Computed values

Formula, Functional, 5d-projected local density of states at the Fermi level per eV per europium atom, 4f-projected local density of states at the Fermi level per eV per europium atom, 5d-projected local density of states at the Fermi level per eV per iridium atom
cubic Laves phase EuIr₂, r²SCAN, 0.19, 1.94, 1.01